First-principles data

With HSE06, we obtain for a Sn_Ga center in Mo₂Ga₂C (space group No. 194) (site fraction 1/16) a substitution energy E_sub of 0.31 eV.
With optB88-vdW, we obtain for an Al_Sn center in SnGe₆Se₃Te₄ (space group No. 8) (site fraction 1/4) (remark: doubtful: it includes the strain energy of another functional's geometry) a substitution energy E_sub of 0.20 eV.